Computed values

| Crystal | Symmetry | Case | Method | Remark | Density of states within about 0.4 eV of the Fermi energy [states/eV per atom] | Degree of spin polarisation around E<sub>F</sub> [%] |
|---|---|---|---|---|---|---|
| GaCo<sub>2</sub>Fe | Fm-3m, #225 | Nb substitutional on Fe (Nb<sub>Fe</sub>), sublattice concentration 1/8 | BEEF-vdW | doubtful: the average over energy may be far from the value at the Fermi level itself, and can even change the other way | 0.451 | -3.44 |